[PBEsol+DMFT] CoGe4La2Pt3 (C222): largest lasting magnetic moment of any d shell in the paramagnetic regime = 0.779 μB, maximum instantaneous local moment of a d shell = 1.555 μB
[PBEsol+DMFT] NV2Zn (P6_3/mmc), (10-10) face, 5.0-Å-thick slab: largest lasting magnetic moment of any d shell in the paramagnetic regime = 0.647 μB, maximum instantaneous local moment of a d shell = 2.007 μB, quasiparticle mass renormalization = 1.526
[PBEsol+DMFT] Cu3Nb2O8 (P-1) (remark: not the ground state; doubtful: the run may have ended in a false, metastable or unconverged electronic or spin state): largest lasting magnetic moment of any d shell in the paramagnetic regime = 0.926 μB
[PBEsol+DMFT] FeTa5 (P4/mmm), (101) face, 9.1-Å-thick slab: largest lasting magnetic moment of any d shell in the paramagnetic regime = 0.600 μB, maximum instantaneous local moment of a d shell = 1.851 μB, quasiparticle mass renormalization = 1.206
[PBEsol+DMFT] Co2FeMn (I-4m2), neutral Mn vacancy (V_Mn), 32 atoms/cell: largest lasting magnetic moment of any d shell in the paramagnetic regime = 1.610 μB, maximum instantaneous local moment of a d shell = 2.558 μB
[PBEsol+DMFT] Fe4NbTi (F-43m), neutral Fe-on-Nb antisite (Fe_Nb), 24 atoms/cell: largest lasting magnetic moment of any d shell in the paramagnetic regime = 2.279 μB, maximum instantaneous local moment of a d shell = 2.628 μB
[PBEsol+DMFT] BiSe2Ti (P-6m2): largest lasting magnetic moment of any d shell in the paramagnetic regime = 0.380 μB, maximum instantaneous local moment of a d shell = 1.567 μB, quasiparticle mass renormalization = 1.307
[PBEsol+DMFT] Co7Cu (Fm-3m), neutral Cu vacancy (V_Cu), 32 atoms/cell: largest lasting magnetic moment of any d shell in the paramagnetic regime = 1.026 μB, maximum instantaneous local moment of a d shell = 1.686 μB
[PBEsol+DMFT] Co2HfSi2 (I4/mmm), Zr substituting for Hf, 1 in 5: largest lasting magnetic moment of any d shell in the paramagnetic regime = 0.128 μB, maximum instantaneous local moment of a d shell = 1.349 μB
[PBEsol+DMFT] GaPtV (Cmcm), neutral Pt vacancy (Vac_Pt), 24 atoms/cell: largest lasting magnetic moment of any d shell in the paramagnetic regime = 1.576 μB, maximum instantaneous local moment of a d shell = 2.408 μB
[PBEsol+DMFT] Y2Pt2Sn (P4/mbm), Ni substituting for Pt, 1 in 12: largest lasting magnetic moment of any d shell in the paramagnetic regime = 0.052 μB, maximum instantaneous local moment of a d shell = 0.975 μB
[PBEsol+DMFT] RhNi3, (100) film, about 8 Å thick ({0001} on the underlying hexagonal axes): largest lasting magnetic moment of any d shell in the paramagnetic regime = 0.461 μB, maximum instantaneous local moment of a d shell = 1.236 μB, quasiparticle mass renormalization = 2.060